First-principles data

An In-on-Nb substitution in NbLaBa2O6 (C2/m, #12) (site fraction 1/4) was studied in optB88-vdW (remark: doubtful: it includes the strain energy of another functional's geometry), where its substitution energy E_sub equals 8.0 eV.
Within LDA, a Sr-on-Ba substitution in Ba4Sb3 (I-43d, #220) (site fraction 1/16) (remark: doubtful: it includes the strain energy of another functional's geometry) is found to have a substitution energy E_sub of 0.1 eV.
Pb substituting for Al (site 2 of 2) in ZnAl2Te4 (I-4) (1 in 10) was studied in PET-OMat-S+D3(BJ) (machine-learned potential), where its substitution energy E_sub equals 1.3 eV.
Within HSE06, an Au-on-Rh substitution in GaRh2Hf (P4/mmm, #123) (site fraction 1/16) is found to have a substitution energy E_sub of 2.5 eV.
A Te-on-As substitution (site 1 of 6) in AlGaAs2 (P1, #1) (site fraction 1/12) was studied in PBEsol (remark: doubtful), where its substitution energy E_sub equals 0.9 eV.
Within PBEsol, S substituting for O (site 4 of 4) in SnAl4O7 (Pmn21) (1 in 28) is found to have a substitution energy E_sub of 4.0 eV.
A Br-on-S substitution in HgMgS2 (I-42d, #122) (site fraction 1/16) was studied in AM05 (remark: doubtful: it includes the strain energy of another functional's geometry), where its substitution energy E_sub equals 0.7 eV.
An Al-on-In substitution (site 2 of 2) in In3AuTi4 (P4/mmm, #123) (site fraction 1/12) was studied in PBEsol, where its substitution energy E_sub equals -0.3 eV.